Calculated properties

At the r2SCAN+rVV10 level, the reaction O-[C3H9Si]* + MoCl5 → O-MoCl4* + [C3H9Si]Cl at a full inhibitor layer of (dimethylamino)trimethylsilane (bound by SiMe3(NMe2) + H* → SiC3H9* + C2H7N; 3.4 per nm²), less one molecule per cell, on (2×1)-reconstructed Si(100) with each dimer capped by one OH and one H (OH groups all on the same side of the row) (surface cell area 1.18 nm²) (remark: an unconfirmed saddle; its electronic state is in doubt) shows a reacting Si···Cl separation at the transition state of 2.54 Å, a reacting Mo···O separation at the transition state of 2.11 Å, a reacting Si···O separation at the transition state of 2.19 Å and a reacting Mo···Cl separation at the transition state of 2.44 Å.
At the HSE06-D3(BJ)//r2SCAN+rVV10 level, GaCl3 adsorbed on a full inhibitor layer of (dimethylamino)trimethylsilane (bound by SiMe3(NMe2) + H* → SiC3H9* + C2H7N; 2.5 per nm²), less one molecule per cell, on amorphous HfO2 surface bearing 6.7 OH groups per nm² (surface cell area 1.19 nm²) (remark: not checked against measurements; one patch of a glass that a learned potential made) shows an E_ads of the molecule (negative = bound) of -2.14 eV.